Computed values

reaction dmbd* → CH3C(CH)C(CH2)CH3* + H* on Ru(10-15), dmbd: 2,3-dimethylbutadiene by RPBE//rev-vdW-DF2 → activation barrier relative to the adsorbed reactant 0.88 eV, ETS relative to the gas-phase reactant -0.79 eV
CH₃C(CH)N(ads) → CH₃C(C)N(ads) + H(ads) on the Mo(321) surface by rev-vdW-DF2 (remark: this method missed its lab check) → activation barrier relative to the adsorbed reactant 0.76 eV
elementary step SiH₃N(CH₃)₂* → N(CH₃)₂* + SiH₃* over the Si termination of C49-TiSi₂(021) indexed with a < c < b by optB88-vdW//rev-vdW-DF2 (remark: the same calculation in rev-vdW-DF2 missed its lab check; the surface itself rearranges; the barrier may be too low, as DFT didn't follow the whole path) → activation barrier relative to the adsorbed reactant 0.54 eV, ETS relative to the gas-phase reactant -0.63 eV
the reaction MoO(OH)* → MoO2* + H* on Si-terminated hexagonal MoSi2(10-11) by r2SCAN+rVV10//rev-vdW-DF2 (remark: the same calculation in rev-vdW-DF2 missed its lab check) → activation barrier relative to the adsorbed reactant 0.69 eV